PdZn7 in Fm-3m; PBEsol; density of states within about 0.2 eV of the Fermi energy 0.238 states/eV per atom
rock salt zinc telluride in Fm-3m, No. 225; r2SCAN; density of states within about 0.2 eV of the Fermi energy 0.470 states/eV per atom; average Fermi velocity 6.049 10⁵ m/s
tetragonal Mo4NbTi3 in P4/mmm, No. 123; mBEEF; density of states within about 0.2 eV of the Fermi energy 1.350 states/eV per atom
cubic NiCr7 in Im-3m, No. 229; TASK (remark: doubtful); density of states within about 0.2 eV of the Fermi energy 0.455 states/eV per atom; spin polarization near the Fermi level 62.33 %; largest atomic spin magnetic moment 2.967 μB
Cd2SnS2Te in P-3m1; WC; density of states within about 0.2 eV of the Fermi energy 0.156 states/eV per atom
tetragonal CuBa2O2F2 in I4/mmm, No. 139, external pressure of 2 GPa; TM; density of states within about 0.2 eV of the Fermi energy 0.106 states/eV per atom
tetragonal Co6IrMo in P4/mmm, No. 123; LDA (VWN); density of states within about 0.2 eV of the Fermi energy 1.457 states/eV per atom; spin polarization near the Fermi level 14.76 %; largest atomic spin magnetic moment 0.953 μB
tetragonal Al4Pd5Y in P4/mmm, No. 123, +1.5% [100] uniaxial strain, lateral dimensions fixed; SCAN+rVV10 (remark: doubtful); density of states within about 0.2 eV of the Fermi energy 0.368 states/eV per atom
tetragonal As2S2Te in I4/mmm, No. 139; r²SCAN+rVV10; density of states within about 0.2 eV of the Fermi energy 0.303 states/eV per atom
A15 RhCr3 in Pm-3n, No. 223, sheared by +4.5% between the [110] and [001] axes; optB88-vdW; density of states within about 0.2 eV of the Fermi energy 1.681 states/eV per atom
orthorhombic Al3Cu2NiHfSc2 in Amm2, No. 38, +2.4% biaxial strain parallel to (001); PBEsol; density of states within about 0.2 eV of the Fermi energy 0.631 states/eV per atom; strain energy per atom 10.24 meV/atom; average in-plane stress (tensile positive) 4.197 GPa
Mo5Cu in C2/m; r2SCAN; density of states within about 0.2 eV of the Fermi energy 0.694 states/eV per atom
monoclinic V2ZrTe4 in C2/m, No. 12, same cell size and shape as TiV2Te4; PBEsol; density of states within about 0.2 eV of the Fermi energy 0.666 states/eV per atom; spin polarization near the Fermi level 6.79 %; largest atomic spin magnetic moment 1.187 μB
trigonal Ni2RhIr7 in P3m1, No. 156; v2-sregTM; density of states within about 0.2 eV of the Fermi energy 1.370 states/eV per atom
RuB in P-6m2; TPSS; density of states within about 0.2 eV of the Fermi energy 0.277 states/eV per atom; average Fermi velocity 6.598 10⁵ m/s
trigonal GaInAsSb in P3m1, No. 156, same cell size and shape as InGaPSb; r2SCAN; density of states within about 0.2 eV of the Fermi energy 0.076 states/eV per atom